Calculations on the reaction C5H13O3Si* + H2O → C5H14O3Si + OH* at a full inhibitor layer of trimethoxy(propyl)silane (bound by Si(nPr)(OMe)3 + H* → SiC5H13O2* + CH4O; 1.6 per nm²) on amorphous Ta2O5 with 4.7 OH per nm² (1.27 nm² cell) with rev-vdW-DF2//r²SCAN+rVV10 (remark: r2SCAN+rVV10 missed its lab check on layers' densities and losses; one patch of a glass that a learned potential made; the slab has a lower form) yield an activation barrier from the adsorbed state of 1.07 eV, a transition-state energy referenced to the reactants at infinite separation of 0.57 eV, a reaction energy before product desorption, relative to the separated reactants of -0.05 eV, a net reaction energy with reactants and products at infinite separation of 1.34 eV and a product desorption energy of 1.39 eV.

With rev-vdW-DF2, we obtain for an adsorbed C atom on the Ru(101̄0) surface (1.4 C atoms per nm², energetically preferred site) a C z-coordinate relative to the top atoms of the clean slab (positive towards vacuum) of 0.65 angstrom, a C–Ru nearest-neighbour distance of 1.97 angstrom and a Bader charge of the carbon atom of -0.64 e.